When a calcium-for-strontium substitution (10-fold site) in AlFO4Sr3 [I4/mcm, No. 140] (1 out of 12) is calculated with DFT (r2SCAN), the length of lattice vector a is 6.779 Å, the cell length c is 11.14 Å, the average of the 10 shortest interatomic distances from the doping site is 2.804 Å and the relative change in volume per atom is 0.187 %.

When the (110) surface of BaSr2CrF8 [P-1] (10.6 Å film) is calculated with hybrid DFT (HSE06), the maximum site-projected spin moment is 3.293 μB.

When Sr3Ag2 [R-3] is calculated with DFT-PBEsol, the near-Fermi-level density of states (DOS, window half-width ≈ 0.4 eV) is 0.738 states/eV per atom.

We ran PBE0 on Sb substituting for Bi (site 1 of 2) in Bi4V2O11 [P-1] (1 in 8) and found that its theoretical maximum bandgap in the neighbourhood of the Fermi energy is 3.902 eV and its theoretical HOMO-LUMO gap is 3.902 eV.

When ordered PbS0.625Se0.375 [P2/m, No. 10] is calculated with DFT (r2SCAN), the length of lattice vector a is 7.420 Å, the cell length b is 8.551 Å and the cell length c is 7.420 Å.

When a neutral native carbon interstitial in C2CrO6Rb [R-3, No. 148] (40-atom supercell) is calculated with r2SCAN+rVV10, the theoretical maximum bandgap in the neighbourhood of the Fermi energy is 2.294 eV and the theoretical HOMO-LUMO gap is 2.294 eV.

When Cu3Pt2 [P4_2/m, No. 84] is calculated with optB88-vdW, the near-Fermi-level density of states (DOS, window half-width ≈ 0.4 eV) is 0.617 states/eV per atom.

We ran DFT (r2SCAN) on a bismuth-for-tellurium substitution in Ga4Sb2SnTe [I-42m, No. 121] (1 out of 4) and found that its energy of substitution is 0.96 eV.

We ran DFT-PBEsol on Bi2Ge2Se5 [Cm, No. 8] (remark: doubtful: the gap is so narrow that the bands may be inverted) and found that its direction-averaged hole mass mh (harmonic mean) is 0.220 m_e.

When a β-uranium disilicide(11-20) slab (thickness t = 8.0 Å) is calculated with DFT-PBEsol, the magnetization M is 0.56 μ_B/atom.

We ran hybrid DFT (HSE06) on a film with its surfaces parallel to the (010) planes of Mo3V (t_film ≈ 9 Å, surface ∥ parent {110}_cubic, outermost V → Ta) and found that its near-Fermi-level density of states (DOS, window half-width ≈ 0.2 eV) is 0.539 states/eV per atom.

When elpasolite CrF6K2Na is calculated with hybrid DFT (HSE06), the length of lattice vector a is 8.315 Å, the calculated density is 3.087 g/cm^3, the average nearest-neighbor distance ⟨dNN⟩ is 2.150 Å and the shortest interatomic distance is 1.908 Å. In experiments on it, a = 8.275 Å (elpasolite).

When Ti5AlPb2 [I4/mcm] is calculated with DFT (r2SCAN), the heat of formation is -0.24 eV per atom.

We ran DFT-PBEsol on a HfNbPd(100) slab [P4/nmm, No. 129] (thickness t = 6.8 Å) and found that its theoretical energy band gap is 0.00 eV.

When a BaO3Sn2(110) slab [C2/c, No. 15] (thickness t = 10.0 Å) is calculated with HISS+SOC (remark: doubtful: it includes the strain energy of another functional's geometry), the surface formation energy is 0.45 J m-2.

When a cobalt-for-platinum substitution in AlCu3Pt4 [C2/m, No. 12] (1 out of 16) is calculated with AM05, the near-Fermi-level density of states (DOS, window half-width ≈ 0.4 eV) is 0.547 states/eV per atom, the spin polarization P close to the Fermi level is -22.58 %, the net magnetic moment of the simulation cell (spin only) is 1.665 μB and the maximum site-projected spin moment is 1.570 μB.

We ran r2SCAN+D3(BJ) on Lu2CCl2 [R-3m] and found that its electron band mass is 0.50 m_e.

When the (11-20) surface of Ru2CoNi [P-6m2] (5.2 Å film) is calculated with DFT (r2SCAN) (remark: doubtful), the E_vac − EF is 4.39 eV.

When a neutral vacancy on the magnesium sublattice (4-fold site) in AsCaMg2Sb [P3m1, No. 156] (45-atom supercell) is calculated with hybrid DFT (HSE06), the theoretical maximum bandgap in the neighbourhood of the Fermi energy is 1.396 eV and the theoretical HOMO-LUMO gap is 0.000 eV.

When an arsenic-for-selenium substitution (site 4 of 6) in Al2Cu3GaSe6 [C2, No. 5] (1 out of 12) is calculated with hybrid DFT (HSE06) (remark: doubtful: it includes the strain energy of another functional's geometry), the energy of substitution is 1.85 eV.

We ran hybrid DFT (HSE06) on a zinc-for-cobalt substitution in CoIrLaSi2 [I-4m2, No. 119] (1 out of 5) (remark: doubtful: it includes the strain energy of another functional's geometry) and found that its energy of substitution is 0.86 eV.

We ran HISS on the (110) facet of InNbO4 (indium niobate) [C2/m, No. 12] (thickness t = 11.1 Å) (remark: doubtful: it includes the strain energy of another functional's geometry) and found that its surface formation energy is 0.78 J m-2.

When Co2PtTe6 [P-31m, No. 162] is calculated with DFT (r2SCAN), the length of lattice vector a is 6.706 Å, the cell length c is 5.584 Å, the calculated density is 8.235 g/cm^3, the average nearest-neighbor distance ⟨dNN⟩ is 2.569 Å and the shortest interatomic distance is 2.555 Å.

When Be4FeRu3Si4 [Imm2] is calculated with DFT (r2SCAN), the heat of formation is -0.49 eV per atom.

We ran hybrid DFT (HSE06) on an InMnPd2(110) slab [Fm-3m, No. 225] (thickness t = 8.9 Å) (remark: doubtful) and found that its spin polarization P close to the Fermi level is -11.47 %.

When a freestanding sheet of GaGeSbSe [P3m1, No. 156] (1L) is calculated with DFT (LDA), the theoretical energy band gap is 0.56 eV.

When a neutral vacancy on the indium sublattice (12-fold site) in BaIn6Pt4 [P-6m2, No. 187] (33-atom supercell) is calculated with DFT (r2SCAN), the average outward relaxation of the first-neighbor shell around the defect is -0.039 Å and the maximum host-atom displacement is 0.207 Å.

When a freestanding sheet of CdI6Pb2 [P-31m, No. 162] (1L) is calculated with rev-vdW-DF2, the heat of formation is -0.83 eV per atom.

When a neutral vacancy on the iron sublattice in CuFeGa2Hf2Ir2 [P-4m2, No. 115] (32-atom supercell) is calculated with DFT (r2SCAN), the average outward relaxation of the first-neighbor shell around the defect is -0.044 Å and the maximum host-atom displacement is 0.100 Å.

When a germanium-for-aluminum substitution in AlF5H2K2O [Cmcm, No. 63] (1 out of 4) is calculated with DFT (r2SCAN), the net magnetic moment of the simulation cell (spin only) is 1 μB and the maximum site-projected spin moment is 0.292 μB.

When an O4STe(010) slab [Ima2, No. 46] (thickness t = 12.3 Å) is calculated with hybrid DFT (HSE06), the conduction band minimum below the vacuum level is 3.81 eV.

When a neutral native scandium interstitial in AcO6ScTe [P312, No. 149] (27-atom supercell) is calculated with DD-RSH-CAM, the theoretical HOMO-LUMO gap is 2.690 eV, the net magnetic moment of the simulation cell (spin only) is 1 μB and the maximum site-projected spin moment is 0.185 μB.